{"compound": "(20-1) monoclinic Sc₃FeGe₃ surface", "space_group": "C2/m, no. 12", "method": "DFT (r2SCAN)", "remark": "on (20−1), N next to Sc, H to Fe and Sc", "r2SCAN activation energy for dissociation of adsorbed NH₃ [eV]": 1.05, "DFT-r2SCAN energy of side-by-side NH₃ dissociation products [eV]": -0.92, "ETS for NH₃ dissociation in r2SCAN [eV]": -0.027}
{"compound": "(01-12) trigonal LaMgNi₂Ge₂ surface", "space_group": "P-3m1, no. 164", "method": "DFT (r2SCAN)", "remark": "on (01−12), nearest to La and Ni", "r2SCAN activation energy for dissociation of adsorbed NH₃ [eV]": 0.67, "ETS for NH₃ dissociation in r2SCAN [eV]": -0.32, "DFT-r2SCAN energy of side-by-side NH₃ dissociation products [eV]": -1.64}
{"compound": "(10-12) trigonal Lu₃P₂S surface", "space_group": "P-3m1, no. 164", "method": "DFT (r2SCAN)", "remark": "on (10−12), N next to Lu, H to Lu and P", "r2SCAN activation energy for dissociation of adsorbed NH₃ [eV]": 1.32, "DFT-r2SCAN reaction barrier for NH₃ dissociation starting from the free molecule and clean surface [eV]": 0.25, "DFT-r2SCAN energy of side-by-side NH₃ dissociation products [eV]": 0.23, "ETS for NH₃ dissociation in r2SCAN [eV]": 0.252}
{"compound": "(100) monoclinic Mo₆Fe₃NiN₂ surface", "space_group": "P2₁, no. 4", "method": "DFT (r2SCAN)", "remark": "on (100), next to Mo", "r2SCAN activation energy for dissociation of adsorbed NH₃ [eV]": 0.20, "ETS for NH₃ dissociation in r2SCAN [eV]": -1.044}
{"compound": "(011) orthorhombic NaBa₃O surface", "space_group": "Amm2, no. 38", "method": "DFT (r2SCAN)", "remark": "on the Ba side of (011), N next to Ba, H to Ba and O", "r2SCAN activation energy for dissociation of adsorbed NH₃ [eV]": 0.51, "ETS for NH₃ dissociation in r2SCAN [eV]": -0.034}
{"compound": "(201) tetragonal LiSr₂Ge₂ surface", "space_group": "P4/mbm, no. 127", "method": "DFT (r2SCAN)", "remark": "on (201), N next to Li and Sr, H to Ge and Sr", "r2SCAN activation energy for dissociation of adsorbed NH₃ [eV]": 0.51, "ETS for NH₃ dissociation in r2SCAN [eV]": -0.197}
{"compound": "(011) orthorhombic Y₂HfCu₄Ge₄ surface", "space_group": "Immm, no. 71", "method": "DFT (r2SCAN)", "remark": "on (011), N next to Y, H to Ge and Y", "r2SCAN activation energy for dissociation of adsorbed NH₃ [eV]": 1.08, "DFT-r2SCAN energy of side-by-side NH₃ dissociation products [eV]": -0.86, "ETS for NH₃ dissociation in r2SCAN [eV]": -0.013}
{"compound": "ScZr2N3", "space_group": "Immm", "system": "(103) surface", "method": "DFT (r2SCAN)", "remark": "on (103), N next to Zr, H to N and Zr", "r2SCAN activation energy for dissociation of adsorbed NH₃ [eV]": 0.69, "ETS for NH₃ dissociation in r2SCAN [eV]": -0.041}